Calculated properties

1. Pt7InGe2Bi2 (I4/mmm): DFT (r2SCAN) DOS at EF with SOC 0.55 per eV per atom
2. CsNaTcCl6 (P-31c): r2SCAN+rVV10 maximum sphere-projected spin moment 2.07 μ_B